Calculated properties

formula  symmetry  system  functional  remark  substitutional energy [eV]
Zn4Ag5Au2  C2/m  gallium replacing zinc (next to 7 Ag, 2 Au and 3 Zn), 1 in 12  HSE06  -  0.13
stannite-type CdCu2GeTe4  -  lead replacing cadmium, 1 in 5  r²SCAN  doubtful  0.77
Zn2HgCd3S6  P3m1  gallium replacing cadmium (site 1 of 3), 1 in 12  r2SCAN+D4  -  0.97
SnZnTi2  P4/mmm  antimony replacing tin, 1 in 8  r2SCAN+SOC  -  -0.14
BiN9  P-1  O substituting for N (site 1 of 9), 1 in 36  HSE06+D3(BJ)  -  -0.02
Cr5Ba5O14  P-3m1  tantalum replacing chromium (site 3 of 3), 1 in 5  r2SCAN+rVV10  not the ground state  -2.83
Pt3HfSe5Te3  P3m1  sulfur replacing tellurium (site 2 of 3), 1 in 9  rVV10  -  -1.38
AlZnCuY3Mg3  P-6  scandium replacing yttrium, 1 in 9  HSE06  doubtful: it includes the strain energy of another functional's geometry  0.34
palmierite-type Nb2Ba3O8  -  tantalum replacing niobium, 1 in 4  GAM  -  -0.27
MgCdSSe  P3m1  Sb substituting for S (site 3 of 3), 1 in 9  optB88-vdW  doubtful: it includes the strain energy of another functional's geometry  3.72
Ti2Hf3N5  I4/mmm  tantalum replacing hafnium (site 2 of 2), 1 in 15  r²SCAN  doubtful  1.53
NiHf6Te2  P31m  bromine replacing tellurium, 1 in 6  r²SCAN  -  1.81
CoTiSi  P-62m  bismuth replacing cobalt, 1 in 9  r²SCAN  -  3.97
Ru6Al5P  C2/m  Zn substituting for Al (site 2 of 3), 1 in 10  MS-PBEl  doubtful: it includes the strain energy of another functional's geometry  1.85
GaZn2Ti3  C2/m  silicon replacing gallium, 1 in 6  PET-OMat-S (machine-learned potential)  -  -0.33
TiCr  P63/mmc  Fe substituting for Cr, 1 in 18  MACE-MPA-0 (machine-learned potential)  -  -0.53
macedonite (lead titanium oxide)  -  germanium replacing lead, 1 in 8  PBEsol  -  0.48
MoTi2  I4/mmm  hafnium replacing titanium, 1 in 18  r2SCAN+SOC  -  0.07
In3Zn3Zr2  Pmmm  molybdenum replacing zirconium, 1 in 8  HSE06  -  2.41
γ′-Co3Ta  -  antimony replacing cobalt, 1 in 24  r²SCAN  doubtful  0.87
Al8C3N4  R-3m  Sb substituting for Al (next to 3 C), 1 in 24  LDA  doubtful: it includes the strain energy of another functional's geometry  4.30
Au4YCa3  Im-3m  sodium replacing calcium, 1 in 12  vdW-DF3-opt1  -  1.08
indium digermanate  Fd-3m  tellurium replacing germanium, 1 in 8  r²SCAN  -  3.79
Ga3ZnHf3  C2/m  germanium replacing gallium (next to 1 Ga, 5 Hf and 3 Zn), 1 in 18  r2SCAN+SOC  doubtful: it includes the strain energy of another functional's geometry  0.02